Calculated properties

* AuBa2In4Pd3 [C222], La replacing Ba (La_Ba), 1 in every 6 substituted: DFT (PBEsol) substitution energy -0.17 eV
* Al2Co3GaIn [C2/m]: DFT (PBEsol) volume 13.7 Å³/atom
* MoO5Rh [Pmma]: PBEsol+DMFT largest lasting moment of a d shell in the paramagnet 0.170 μB, largest instantaneous moment of a d shell 1.535 μB, mass enhancement of the quasiparticles 1.138
* L12 InPt3 [Pm-3m], Cu replacing In (Cu_In), 1 in every 8 substituted: DFT (PBEsol) substitution energy 1.50 eV
* LaIrPdGa2 [P4/nmm], (100) surface, 8.5 Å film: HSE06 hybrid DFT calculated band gap 0.00 eV
* Y2TeSe [P63/mmc], neutral Te-on-Se antisite, 32-atom cell: SG4 density of states within about 0.4 eV of the Fermi level 0.375 states/eV per atom
* Pb3Zr2TiO9 [Cm], Ag substituting for Pb (7-fold site), 1 in 9: r2SCAN meta-GGA net spin moment of the cell 1 μB, largest spin moment on one atom 0.323 μB
* Br6Ca2Hg [C2/m], neutral Br vacancy defect (Vac_Br) (next to 2 Ca and 1 Hg), 27-site supercell: HSE06+D3(BJ) (remark: doubtful) calculated widest gap near the Fermi level 1.058 eV, calculated gap between filled and empty levels 0.587 eV, net spin moment of the cell 1 μB, largest spin moment on one atom 0.381 μB
* Ag2BaZn2 [I4/mmm], Hg replacing Zn (Hg_Zn), 1 in every 10 substituted: DFT (PBEsol) substitution energy -0.42 eV
* molybdenum monoarsenide (MoAs) [P-6m2], (11-20) face, 8.3 Å thick: HSE06 hybrid DFT (remark: doubtful: it includes the strain energy of another functional's geometry) surface energy 2.20 J/m2
* Au5Cu, (010) film, about 8 Å thick ({11-20} on the underlying hexagonal axes), with Li for the outermost Au: HSE06 hybrid DFT density of states within about 0.2 eV of the Fermi level 0.288 states/eV per atom
* MoNb2Se8W [P3m1], neutral Se vacancy defect (Vac_Se) (site 7 of 8), relative to the pure elements, supercell of 36 atoms: r2SCAN+rVV10 formation energy 2.58 eV
* AlAs3GaIn [P3m1], (11-20) face, 8.2 Å thick: r2SCAN meta-GGA calculated smallest direct gap 1.617 eV
* Bi2Fe [I4/mcm], (101) face, 6.5 Å thick: HSE06 hybrid DFT calculated band gap 0.00 eV
* AlRu2Si [P4/mmm], Fe replacing Ru (Fe_Ru), 1 in every 16 substituted: PET-OMat-S (machine-learned potential) substitution energy 0.65 eV
* CoIn2Mg2 [P4/mmm]: PET-OMat-S (machine-learned potential) formation energy 0.12 eV/atom